DFT results

BEEF-vdW run on tetragonal Ca3PBrCl2 in P4/mmm finished: Hill-averaged shear modulus G_H = 25.81 GPa, E_Hill = 62.94 GPa, elastic tensor component C11 = 82.73 GPa, elastic tensor component C12 = 12.27 GPa, elastic tensor component C13 = 14.08 GPa
MACE-MPA-0 (machine-learned potential) run on hexagonal TaW4ZrN6 in P-6m2 finished: lowest Γ-point phonon frequency excluding acoustic modes (imaginary reported as negative) = 52.51 cm⁻¹
DFT (PBEsol) run on tetragonal Mg2Sc2Co in I4/mmm, under 4 GPa finished: volumetric change = -5.712 %
vdW-DF3-opt2 run on monoclinic Cu2V2Se3S3 in Pm finished: N(E) within ~0.2 eV of E_F = 0.586 states/eV per atom
MS-B86bl run on rhombohedral Li3VSSe3 in R3m (remark: doubtful) finished: hole effective mass (harmonic mean over directions) = 1.841 m_e
DFT (r2SCAN) run on D03 Mn3Ga (remark: doubtful) finished: V/N = 14.6 Å^3/atom
rev-vdW-DF2 run on orthorhombic AgHgS in Ima2 finished: median photon energy hν for optical transitions = 3.271 eV, hole effective mass (harmonic mean over directions) = 1.062 m_e
DFT (r2SCAN) run on R-Nb2O5 in C2/m, +2.4% uniaxial strain along [001] (remark: doubtful) finished: hole effective mass (harmonic mean over directions) = 1.980 m_e